DFT results

crystal & symmetry & system & method & remark & result \\
\hline
In3As2Sb & P63mc & Si substituting for As (site 1 of 2), 1 in 12 & SevenNet-0 (machine-learned potential) & - & substitutional energy 0.94 eV \\
intermetallic VCrRuGa(110) slab & F-43m & 6.3 Å thick film & PBEsol & doubtful & magnetization M 0.53 μ_B/atom \\
ordered Pb3SnSe3.5Te0.5 & Pm & neutral selenium vacancy (V(Se)) (site 1 of 7), 32-atom host supercell, chemical potentials taken from the elemental phases & MACE-MPA-0 (machine-learned potential) & - & formation energy 1.84 eV \\
intermetallic FeCo5Ni12(010) slab & Cmmm & 10.5 Å thick film & r2SCAN & - & surface energy σ 2.48 J m⁻² \\
Hf2VS6 (hafnium vanadium sulfide) & R-3 & 2D sheet, 2 ML & HSE06+D3(BJ) & - & magnetization M 0.11 μ_B/atom \\
Ba2UCuO6 & I4/m & (100) surface, 5.7 Å film & PBEsol & - & magnetization M 0.10 μ_B/atom \\
Hf2Ti3N4 (hafnium titanium nitride) & P-3m1 & - & r2SCAN & - & unit cell dimension a 3.098 Å; c lattice constant 12.42 Å \\
intermetallic MgNi2Cu3(0001) slab & R-3m & 12.5 Å thick film & LDA & doubtful: it includes the strain energy of another functional's geometry & surface energy σ 1.75 J m⁻² \\
ordered MoS0.25Se0.5Te1.25 & P3m1 & neutral selenium vacancy (V(Se)) (site 2 of 2), 36-atom host supercell, chemical potentials taken from the elemental phases & LDA & doubtful: it includes the strain energy of another functional's geometry & formation energy 3.65 eV \\
Cs2KIrH6 (cesium potassium iridium hydride) & Fm-3m & - & LDA & doubtful: it includes the strain energy of another functional's geometry & formation enthalpy -0.49 eV atom⁻¹ \\
Sc2PbZrO6 & R3 & neutral Zr vacancy, 70-atom cell & r2SCAN & - & theoretical electronic gap between occupied and empty levels 1.259 eV \\
BaCo2Ga5 & Immm & (100) surface, 6.1 Å film & HSE06 & - & density of states N(E) averaged over approximately EF ± 0.2 eV 0.366 states/eV per atom \\